DFT results

PET-MAD-S 1.6 (machine-learned potential) predicts that B2 W₀.₅Mo₀.₅ in #221 has a K_0 of 219 GPa. PET-OMat-S (machine-learned potential) gives Ir4SiPd in P-6m2 a K_0 of 271 GPa. PET-OMat-S (machine-learned potential) gives InGa4AsSb4 in R3m a K_0 of 43 GPa. PBE predicts that Pd₃HgC in #221 has a K_0 of 165 GPa. MACE-MPA-0 (machine-learned potential) gives CdSnGa₄O₈ in #216 a K_0 of 126 GPa. PBEsol predicts that Ag₃Sn in #221 has a K_0 of 100 GPa. PET-OMat-S (machine-learned potential) predicts that Hf₄ZrTa₅Si₆ in #143 has a K_0 of 156 GPa. PBEsol gives HfAgSn in #189 a K_0 of 117 GPa.